Simulation summary

| compound | symmetry | system | method | remark | result |
|---|---|---|---|---|---|
| Cl2Na3Sb2V | Fmm2 | - | PET-OMat-S (machine-learned potential) | - | softest optical mode frequency at q = 0 (negative if unstable) -63.98 cm^-1 |
| AsGa3O12P2 | C2 | under biaxial strain of +1.6% in the (100) plane, other dimensions fixed | DFT (PBEsol) | - | static εr 6.0 |
| O5SbTa | P2/m | (001) in-plane biaxial strain of +1.6% | DFT (PBE) | - | elastic strain energy 7.953 meV per atom; mean in-plane normal stress in the tension-positive convention 5.770 GPa |
| MnO3Zn | R32 | - | DFT-LDA | doubtful | CBM effective mass 3.02 m₀ |